First-principles data

We ran r2SCAN+U+rVV10 on Co2BaCsBr8 (No. 2) and found that its hole mass 5° off [101] is 3.6 m_e, its hole mass 27° off [11−1] is 5.8 m_e and its hole mass 3° off the (010) normal is 34 m_e.
When YbGeI4 (No. 12) is calculated with r2SCAN+rVV10, the b-axis hole mass m_h,b is 12 m_e.
When KRhZnH6 (P312) is calculated with r2SCAN, the m_h* (ab plane) is 0.72 m_e and the hole effective mass along c is 3.7 m_e.
We ran r2SCAN+rVV10 on MgSiSe3 (No. 14) and found that its hole effective mass at 6 degrees from the crystallographic c direction is 1.2 m_e, its b-axis hole mass m_h,b is 1.2 m_e and its effective hole mass along a direction tilted 6° from the normal to the b–c plane is 4.1 m_e.
We ran r2SCAN on GaF3 (No. 167) and found that its m_h* (ab plane) is 9.7 m_e and its hole effective mass along c is 6.9 m_e.
When CaSrH2Cl2 (No. 99) is calculated with r2SCAN, the m_h* (ab plane) is 5.5 m_e and the hole effective mass along c is 19 m_e.
When ScCsP2Se3S4 (No. 5) is calculated with r2SCAN+rVV10, the hole mass 21° off [10−1] is 1.8 m_e, the hole mass 5° off [101] is 3.8 m_e and the b-axis hole mass m_h,b is 3.9 m_e.
We ran r2SCAN+U on ZnCrVO4 (Imma) and found that its hole effective mass along c is 1.6 m_e, its m*_h,a is 4.7 m_e and its b-axis hole mass m_h,b is 5.5 m_e.
When La2AcGaN4 (Cmcm) is calculated with r2SCAN, the m*_h,a is 1.1 m_e, the b-axis hole mass m_h,b is 6.5 m_e and the hole effective mass along c is 11 m_e.
We ran r2SCAN+U on MnGe2F6 (No. 15) and found that its hole mass 20° off [101] is 1.7 m_e, its b-axis hole mass m_h,b is 8.0 m_e and its hole mass 8° off [10−1] is 18 m_e.
When ZnPbO2 (No. 31) is calculated with r2SCAN+rVV10, the hole effective mass along c is 0.93 m_e, the m*_h,a is 3.6 m_e and the b-axis hole mass m_h,b is 3.8 m_e.
We ran r2SCAN+rVV10 on C8H16N2O2S2 (No. 14) and found that its m*_h,a is 4.6 m_e and its b-axis hole mass m_h,b is 7.6 m_e.
When PuLa3Rb3S8 (No. 166) is calculated with r2SCAN+rVV10, the m_h* (ab plane) is 1.5 m_e and the hole effective mass along c is 12 m_e.
When PuNpO5 (No. 15) is calculated with r2SCAN, the hole effective mass at 2 degrees from the crystallographic c direction is 3.1 m_e, the b-axis hole mass m_h,b is 3.3 m_e and the effective hole mass along a direction tilted 2° from the normal to the b–c plane is 9.2 m_e.
We ran r2SCAN+rVV10 on Cs2SeBr4 (No. 139) and found that its m_h* (ab plane) is 9.0 m_e.
When Fe3NiLi3O8 (No. 166) is calculated with r2SCAN+U, the m_h* (ab plane) is 2.0 m_e.
We ran r2SCAN+rVV10 on LaPb2NaBr8 (No. 10) and found that its hole mass 14° off the ab-plane normal is 0.73 m_e, its m_h* (14° from a) is 1.7 m_e and its b-axis hole mass m_h,b is 13 m_e.
When PuLiBr5 (No. 15) is calculated with r2SCAN+rVV10, the m_h* (13° from a) is 2.0 m_e, the b-axis hole mass m_h,b is 5.2 m_e and the hole mass 13° off the ab-plane normal is 21 m_e.
We ran r2SCAN on Sr3IO7 (Cm) and found that its effective hole mass along a direction tilted 5° from the normal to the b–c plane is 7.2 m_e, its b-axis hole mass m_h,b is 9.5 m_e and its hole effective mass at 5 degrees from the crystallographic c direction is 18 m_e.
When HP-Bi2O3 (No. 159) is calculated with r2SCAN, the m_h* (ab plane) is 6.0 m_e and the hole effective mass along c is 0.78 m_e.
We ran r2SCAN+rVV10 on Nb3K2Br9 (No. 12) and found that its effective hole mass along a direction tilted 19° from the normal to the b–c plane is 3.7 m_e, its b-axis hole mass m_h,b is 5.2 m_e and its hole effective mass at 19 degrees from the crystallographic c direction is 13 m_e.
We ran r2SCAN+rVV10 on SnSr2Cs3Br9 (No. 164) and found that its m_h* (ab plane) is 4.0 m_e and its hole effective mass along c is 15 m_e.
We ran r2SCAN+U on YMn3B4O12 (No. 146) and found that its m_h* (ab plane) is 6.6 m_e and its hole effective mass along c is 7.6 m_e.
When CrFe2O5 (No. 15) is calculated with r2SCAN+U, the b-axis hole mass m_h,b is 3.3 m_e, the hole mass 10° off the ab-plane normal is 5.0 m_e and the m_h* (10° from a) is 14 m_e.